Calculated properties

- O2 adsorbed on bare Nb(110), coverage 0.81 per nm², reacted: split into 2 × O (on Nb), 1 O-O bond opened: r2SCAN+rVV10 net atomic (Bader) charge on the original adsorbate atoms -2.46 e, work function shift upon adsorption -0.07 eV, magnitude of the net Hirshfeld spin moment on the adsorbate 0.00 μB